Computed values

formula & system & method & remark & oxygen-17 quadrupolar coupling C_Q [MHz] & quadrupolar asymmetry \\
\hline
low-density a-InGaZnO4 (ρ = 5.53 g/cm³) & O atom (of a hydroxyl; neighbours Ga at 1.92 Å (which has 5 O), Zn at 2.09 Å (4 O), Zn at 2.13 Å (4 O); H at 0.979 Å; 0.98 Å from the defect) at interstitial H (charge +1; as a hydroxyl; nearest metals Zn at 2.4 Å, Zn at 2.4 Å, Zn at 2.4 Å, Ga at 2.4 Å and In at 2.7 Å) & r2SCAN meta-GGA & such values missed their lab check; a learned potential made the glass & -6.23 & 0.57 \\